B4Co2Mo (Immm) was studied in r²SCAN + SOC + Boltzmann transport (remark: the same calculation in r2SCAN missed its lab check), where its ρ_ph along the a axis at 373 K equals 14.9 micro-ohm cm, its b-axis phonon-limited resistivity at 373 K equals 12.4 micro-ohm cm, its phonon-limited electrical resistivity along c at 373 K equals 20.7 micro-ohm cm and its phonon-limited electrical resistivity at 373 K, averaged over directions equals 15.3 micro-ohm cm.

alpha-molybdenum monoboride was studied in RPBE + Boltzmann transport (remark: the same calculation in r2SCAN missed its lab check), where its ρ_ph along the a axis at 373 K equals 17.8 micro-ohm cm, its phonon-limited electrical resistivity along c at 373 K equals 24.0 micro-ohm cm and its phonon-limited electrical resistivity at 373 K, averaged over directions equals 19.5 micro-ohm cm.